- hexagonal ordered Cs0.25Li0.75Cl in P-62c: DFT (r2SCAN) formation energy -2.08 eV/atom
- monoclinic Cd3 Po1 Te3 Tl2 in P21/m: r2SCAN+rVV10 formation energy -0.38 eV/atom
- orthorhombic ordered Cs0.75Li0.25Sn in Cmcm: DFT (r2SCAN) formation energy -0.34 eV/atom
- tetragonal KCrF3: r2SCAN+U formation energy -2.87 eV/atom
- orthorhombic La2 Li1 S5 Sc1 in Cmc21: DFT-PBE formation energy -1.98 eV/atom
- trigonal Cs1 Fe1 O8 S2 in P-3: r2SCANh formation energy -1.76 eV/atom
- orthorhombic Cu2 Na1 O4 Rb1 in Cmmm: r2SCAN+rVV10 formation energy -1.12 eV/atom
- cubic F6 V1 Zr1 in Fm-3m: r2SCAN+rVV10 formation energy -3.67 eV/atom
- tetragonal Co2 K1 Na1 O4 in I-4: r2SCAN+U formation energy -1.39 eV/atom
- tetragonal Ag1 Sb1 Te4 Tl2 in I-42m: r2SCAN+rVV10 formation energy -0.15 eV/atom
- hexagonal Cs1 P1 Rb2 in P63/mmc: r2SCAN+rVV10 formation energy -0.29 eV/atom
- monoclinic Br3 In1 in C2/m: DFT-PBE formation energy -0.84 eV/atom